crystal	symmetry	case	functional	remark	result
WMoGe$_{2}$Si$_{2}$	No. 38	-	DFT (PBE)	-	density of electronic states g(E) within roughly 0.4 eV on either side of the Fermi level 0.195 states/eV per atom
RhCo$_{6}$Ni$_{5}$	No. 156	under uniaxial strain of +0.8% in the [0001] direction	DFT (PBE)	-	density of electronic states g(E) within roughly 0.4 eV on either side of the Fermi level 1.176 states/eV per atom; spin polarisation near the Fermi level -59.34 %; maximum spin magnetic moment on a single atom 1.764 Bohr magnetons; strain energy 0.782 meV atom⁻¹; tension-positive uniaxial stress 2.575 GPa
ZrTi$_{3}$Si$_{4}$	No. 11	+2.25% uniaxial deformation along [010], cell otherwise fixed	DFT (PBE)	doubtful: the average over energy may be far from the value at the Fermi level itself, and can even change the other way	density of electronic states g(E) within roughly 0.4 eV on either side of the Fermi level 0.413 states/eV per atom
Mo$_{6}$InS$_{8}$ Chevrel phase	-	-2.25% (0001) biaxial strain, out-of-plane dimension fixed	r2SCAN meta-GGA	doubtful	density of electronic states g(E) within roughly 0.4 eV on either side of the Fermi level 0.411 states/eV per atom
Nb$_{4}$TaVC$_{2}$N$_{4}$	No. 8	under uniaxial strain of -1% in the [100] direction	r2SCAN meta-GGA	-	density of electronic states g(E) within roughly 0.4 eV on either side of the Fermi level 0.462 states/eV per atom; strain energy 1.657 meV atom⁻¹; tension-positive uniaxial stress -4.940 GPa
violarite (FeNi$_{2}$S$_{4}$)	-	biaxially strained by -1.5% in the (111) plane	DFT (PBEsol)	-	density of electronic states g(E) within roughly 0.4 eV on either side of the Fermi level 0.529 states/eV per atom; strain energy 4.154 meV atom⁻¹; average in-plane stress (tensile positive) -2.979 GPa
Cd$_{3}$Ga$_{8}$	No. 71	-	r2SCAN+rVV10	-	density of electronic states g(E) within roughly 0.4 eV on either side of the Fermi level 0.329 states/eV per atom
PbGe$_{2}$SnTe$_{5}$	No. 156	P3m1 chemical order, 40% hetero-pairs	MS2	-	density of electronic states g(E) within roughly 0.4 eV on either side of the Fermi level 0.496 states/eV per atom
TiNiCu2Al8	P422	+2.4% biaxial strain in the (110) plane	TPSS	-	density of electronic states g(E) within roughly 0.4 eV on either side of the Fermi level 0.452 states/eV per atom
Cr$_{3}$P	No. 82	biaxially strained by +0.5% in the (001) plane	DFT-LDA	doubtful: the average over energy may be far from the value at the Fermi level itself, and can even change the other way	density of electronic states g(E) within roughly 0.4 eV on either side of the Fermi level 1.024 states/eV per atom
diamond-cubic Ge	Fd-3m	-	DFT (PBEsol)	doubtful	density of electronic states g(E) within roughly 0.4 eV on either side of the Fermi level 0.042 states/eV per atom
CoNi4Si10	R-3m	-	DFT (PBEsol)	-	density of electronic states g(E) within roughly 0.4 eV on either side of the Fermi level 0.231 states/eV per atom